Computed values

Ag4SiO4 [P42/n, no. 86]; the study of doping limits (r2SCAN, against HSE06's band edges); p-type doping limit above the VBM -0.54 eV; n-type doping limit below the CBM -0.12 eV
Nd2SeS2 [Pnma, no. 62]; the study of doping limits (r2SCAN, against HSE06's band edges); p-type doping limit above the VBM -0.12 eV; n-type doping limit below the CBM -1.50 eV
As2P9 [C2/c]; the study of doping limits (r2SCAN+rVV10, against HSE06's band edges); p-type doping limit above the VBM -0.04 eV; n-type doping limit below the CBM -0.17 eV
MgTe [F-43m, no. 216]; the study of doping limits (r2SCAN, against HSE06's band edges); p-type doping limit above the VBM 0.26 eV; n-type doping limit below the CBM -0.12 eV; max(n-type doping limit below CBM, p-type doping limit above VBM) 0.26 eV
wurtzite GaN; the study of doping limits (r2SCAN, against HSE06's band edges); p-type doping limit above the VBM 0.14 eV; n-type doping limit below the CBM -1.20 eV
GaIn4As5 [R3m, no. 160]; the study of doping limits (r2SCAN+rVV10, against HSE06's band edges); p-type doping limit above the VBM -0.73 eV; n-type doping limit below the CBM -1.17 eV
AgS [Pbca, no. 61]; the study of doping limits (r2SCAN+rVV10, against HSE06's band edges); p-type doping limit above the VBM -0.37 eV
K3Er2RhS6 [C2/m]; the study of doping limits (r2SCAN, against HSE06's band edges); p-type doping limit above the VBM -0.20 eV; n-type doping limit below the CBM 0.45 eV
Ga2SeS [R3m, no. 160]; the study of doping limits (r2SCAN+rVV10, against HSE06's band edges); p-type doping limit above the VBM -0.64 eV; n-type doping limit below the CBM -0.09 eV; max(n-type doping limit below CBM, p-type doping limit above VBM) -0.09 eV
CuPt-ordered GaInAs2; the study of doping limits (r2SCAN+rVV10, against HSE06's band edges); p-type doping limit above the VBM -0.70 eV; n-type doping limit below the CBM -0.90 eV
Th2KO2Te2Cl [P4/nmm, no. 129]; the study of doping limits (r2SCAN+rVV10, against HSE06's band edges); p-type doping limit above the VBM 0.78 eV
cinnabar HgTe [P3121]; the study of doping limits (r2SCAN+rVV10, against HSE06's band edges); p-type doping limit above the VBM -0.16 eV
CdMgO2 [Pna21, no. 33]; the study of doping limits (r2SCAN, against HSE06's band edges); p-type doping limit above the VBM 0.49 eV; n-type doping limit below the CBM -1.66 eV
SiSe2 [C2/c, no. 15]; the study of doping limits (r2SCAN+rVV10, against HSE06's band edges); p-type doping limit above the VBM -0.93 eV; n-type doping limit below the CBM -0.56 eV
CaSb2Br2 [R-3m, no. 166]; the study of doping limits (r2SCAN+rVV10, against HSE06's band edges); p-type doping limit above the VBM -0.74 eV; n-type doping limit below the CBM 0.28 eV
Al3InN4 [I-42m, no. 121]; the study of doping limits (r2SCAN, against HSE06's band edges); p-type doping limit above the VBM 0.32 eV; n-type doping limit below the CBM -0.73 eV; max(n-type doping limit below CBM, p-type doping limit above VBM) 0.32 eV
B5C2N5 [Pmma]; the study of doping limits (r2SCAN+rVV10, against HSE06's band edges); p-type doping limit above the VBM -1.26 eV; n-type doping limit below the CBM -0.68 eV; max(n-type doping limit below CBM, p-type doping limit above VBM) -0.68 eV
LiMg2Al5Te10 [I-4]; the study of doping limits (r2SCAN+rVV10, against HSE06's band edges); p-type doping limit above the VBM 0.87 eV; n-type doping limit below the CBM 1.30 eV; doping limit (lesser of n-type and p-type) 0.87 eV
Tl3InO6 [Ia-3]; the study of doping limits (r2SCAN, against HSE06's band edges); p-type doping limit above the VBM 1.08 eV; n-type doping limit below the CBM -2.45 eV
Sb3O4F7 [P21/m, no. 11]; the study of doping limits (r2SCAN+rVV10, against HSE06's band edges); p-type doping limit above the VBM 2.02 eV
Ti3GaTl9O12 [P1, no. 1]; the study of doping limits (r2SCAN, against HSE06's band edges); p-type doping limit above the VBM 0.97 eV; n-type doping limit below the CBM 0.83 eV; doping limit (lesser of n-type and p-type) 0.83 eV
ZnCdHg2Te4 [R3m, no. 160]; the study of doping limits (r2SCAN+rVV10, against HSE06's band edges); p-type doping limit above the VBM -0.44 eV
BaSrSi4 [Pnma]; the study of doping limits (r2SCAN, against HSE06's band edges); p-type doping limit above the VBM 0.01 eV; n-type doping limit below the CBM -0.50 eV
K4Li8Bi3Sb [Pm-3m]; the study of doping limits (r2SCAN, against HSE06's band edges); p-type doping limit above the VBM -0.52 eV; n-type doping limit below the CBM 1.01 eV
Ga2Li2SiTe2S4 [I-42d, no. 122]; the study of doping limits (r2SCAN, against HSE06's band edges); p-type doping limit above the VBM 0.95 eV; n-type doping limit below the CBM 1.55 eV; doping limit (lesser of n-type and p-type) 0.95 eV
Cu3PSe4 [I-42m, no. 121]; the study of doping limits (r2SCAN, against HSE06's band edges); p-type doping limit above the VBM -0.98 eV; n-type doping limit below the CBM 0.51 eV
InBiNa2S4 [P2/c, no. 13]; the study of doping limits (r2SCAN+rVV10, against HSE06's band edges); p-type doping limit above the VBM 0.23 eV; n-type doping limit below the CBM 0.87 eV; max(n-type doping limit below CBM, p-type doping limit above VBM) 0.87 eV
PdSrO3 [C2/c, no. 15]; the study of doping limits (r2SCAN, against HSE06's band edges); p-type doping limit above the VBM 0.16 eV; n-type doping limit below the CBM -0.03 eV
NiRb2Se2 [Immm, no. 71]; the study of doping limits (r2SCAN, against HSE06's band edges); p-type doping limit above the VBM -0.74 eV; n-type doping limit below the CBM 0.78 eV; max(n-type doping limit below CBM, p-type doping limit above VBM) 0.78 eV
GaIn4SbAs4 [I-4, no. 82]; the study of doping limits (r2SCAN, against HSE06's band edges); p-type doping limit above the VBM -0.52 eV; n-type doping limit below the CBM -1.06 eV
GeSi3C4 [P-43m]; the study of doping limits (r2SCAN+rVV10, against HSE06's band edges); p-type doping limit above the VBM -0.45 eV; n-type doping limit below the CBM -1.75 eV; max(n-type doping limit below CBM, p-type doping limit above VBM) -0.45 eV
Mo2Se3S [R3m]; the study of doping limits (r2SCAN+rVV10, against HSE06's band edges); p-type doping limit above the VBM -1.35 eV; n-type doping limit below the CBM -0.91 eV